Simulation summary

We ran r²SCAN+rVV10 on Rb3Sr2UTe6 (C2/m) and found that its energy above hull is 0.0 meV/atom, its cohesive energy is 3.75 eV/atom, its density is 4.98 g/cm³ and its formation energy with spin-orbit coupling is -1.470 eV/atom.
When monoclinic intermetallic Sc6RhIn3 (P21/m, No. 11) is calculated with r2SCAN meta-GGA, the formation energy is -0.54 eV per atom.
When orthorhombic Al1 Ga2 Ge2 Pd1 Sc3 (Amm2, No. 38) is calculated with r2SCAN meta-GGA, the shear modulus is 58.9 GPa, the Young's modulus is 149 GPa, the Poisson ratio is 0.26, the density is 5.86 g/cm³, the hydrostatic bulk modulus is 105 GPa and the universal anisotropy index is 0.40.
When BaPtCuZn (R3m) is calculated with r2SCAN meta-GGA, the colour CIELAB (L*) is 76, the colour CIELAB (a*) is 3, the colour CIELAB (b*) is 0.00 and the colour CIELAB (C*) is 3.
When monoclinic Cu3NiCl8 (copper nickel chloride) (C2/m, No. 12) is calculated with r²SCAN+U+rVV10, the hole density of states mass is 5.3 m_e, the effective density of valence states at 300 K is 3.1e+20 per cm³ and the distance to the next valence band of its spin is 0.04 eV.
We ran r2SCAN meta-GGA on monoclinic Ca1 O8 P2 Pu1 (C2/m, No. 12) and found that its electron density of states mass is 20 m_e, its effective density of conduction states at 300 K is 2.3e+21 per cm³, its distance to the next conduction band of its spin is 0.51 eV, its distance to the conduction bottom of the other spin is 0.93 eV, its hole mass is 8.1 m_e and its hole density of states mass is 5.8 m_e.
We ran r2SCAN meta-GGA on tetragonal intermetallic Ta4WRu (P4/mmm, No. 123) and found that its nearest neighbours (Ta–Ru) is 2.76 Å and its nearest neighbours (Ta–W) is 2.77 Å.
When hexagonal intermetallic YMg3Ag2 (P6/mmm, No. 191) is calculated with r2SCAN meta-GGA, the bulk modulus is 59 GPa.